Calculated properties

formula  symmetry  theory  magnetization M [Bohr magnetons per atom]
magnesium diselenite (MgSe2O5)  Pbcn  r2SCAN  0.00
FeCd  P6/mmm  r2SCAN  0.00
Chevrel phase LuMo6S8  -  r2SCAN  0.00
HfTi5N4  C2/m  r2SCAN  0.00
half-Heusler TiPtGe  -  HSE06  0.00
wurtzite-stannite Cu2CdSiSe4  -  r2SCAN  0.00
Sr3Zr2O7  Ccce  r2SCAN  0.00
GaAl3Sb4  P-43m  r²SCAN+rVV10  0.00
strontium magnesium fluoride (SrMgF4)  C2/c  r2SCAN  0.00
Al(SeH)Se  Pca21  r2SCAN  0.00
Co13Pt3  Amm2  r2SCAN  1.57
K2MnSn3O8  R3m  HSE06  0.00